Computed values

When trigonal molybdenum palladium silicide MoPd₃Si₅ (space group P3m1) is calculated with HSE06 (remark: doubtful: it includes the strain energy of another functional's geometry), the ΔEf is -0.13 eV per atom.

We ran PBEsol on γ-MoNi₃ and found that its ΔEf is -0.12 eV per atom.

When hexagonal manganese cobalt silicide MnCoSi (space group P6̄2m) is calculated with WC (remark: doubtful: it includes the strain energy of another functional's geometry), the ΔEf is -0.43 eV per atom.

We ran rSCAN on monoclinic In₂Ga₃P₄Sb (space group Cm) (remark: doubtful: it includes the strain energy of another functional's geometry) and found that its ΔEf is -0.38 eV per atom.

We ran r²SCAN on tetragonal calcium iridium indium germanide Ca₂Ir₄InGe₃ (space group P4̄m2) and found that its ΔEf is -0.62 eV per atom.

When SrPdZnAsSb (space group P4/nmm) is calculated with MS-B86bl, the ΔEf is -0.65 eV per atom.

When Mg3AlN3 (space group P63/mmc) is calculated with PET-OMat-S (machine-learned potential), the ΔEf is -0.64 eV per atom.

When trigonal intermetallic ScTaNb (space group P3m1) is calculated with PBEsol, the ΔEf is 0.15 eV per atom.

We ran TM on Ti2Pt3S3Se7 (space group P3m1) (remark: doubtful: it includes the strain energy of another functional's geometry) and found that its ΔEf is -0.70 eV per atom.

When tetragonal gold manganese telluride Au₄MnTe₄ (space group I4̄2m) is calculated with LDA (remark: doubtful: it includes the strain energy of another functional's geometry), the ΔEf is 0.26 eV per atom.

We ran HSE06 on orthorhombic magnesium zinc selenide MgZnSe₂ (space group Aem2) and found that its ΔEf is -1.13 eV per atom.

We ran PBEsol on orthorhombic rhenium zirconium selenide ReZrSe₄ (space group Cmmm) and found that its ΔEf is -0.49 eV per atom.